DFT results

trigonal ZrSSe [P3m1, #156], As at the Se position (As_Se) (site 5 of 5), 1 in 15 by MS0 (remark: doubtful: it includes the strain energy of another functional's geometry) → energy of substitution 2.4 eV
trigonal InBP₂ [P3m1, #156], (112̄0) slab, 5.4 Å film by DFT-r2SCAN → ionization potential (IP) 5.0 eV
In2AlGa2P3S3 [Pmm2] by DFT-r2SCAN → isotropic aggregate V_S 2.709 km/s, θ_D^el 314.7 K
Mg₈La, (110)-oriented film, about 14 Å thick ({100} on the underlying cubic axes), with In for the outermost Mg by DFT-HSE06 → electronic DOS in a window of about ±0.2 eV centered on the Fermi energy 0.473 states/eV per atom
Ag3In2GaSe6 [C2], neutral Se vacancy (site 3 of 6), 24-atom cell by DFT-HSE06 → average outward displacement of the defect's nearest neighbors 0.175 angstrom, maximum host-atom displacement 0.926 angstrom
TiPd, (100)-oriented film, about 11 Å thick, with Ni for the outermost Pd by MS-B86bl → E_vac − E_F 3.8 eV
Ga5Al2P3Sb4 [Cm] by DFT-r2SCAN → cell parameter a 7.174 angstrom, b-axis length 4.142 angstrom, lattice parameter c 23.81 angstrom
tetragonal CuAlSe₂ [P4₂/m, #84], (101) slab, 4.2 Å film by HSE12 → ionization potential (IP) 6.2 eV